DFT results

Within DFT-r2SCAN, a Mn_Al substitutional defect at the Σ9 (221)[1-10] symmetric tilt GB in NiAl (CsCl type) (area per solute atom of 0.74 nm²) (remark: not checked against measurements) is found to have a solute binding energy at the most stable site relative to a substitutional site in bulk NiAl, negative if bound of -0.16 eV.